GGA-PBEsol gives the (001) surface of HfZr5In6 (space group Immm) (6.6 Å film) a surface energy of 1.43 J/m2.
r²SCAN predicts that the (010) surface of La5YAs6 (space group C2/m) (12.8 Å film) has a surface energy of 1.18 J/m2.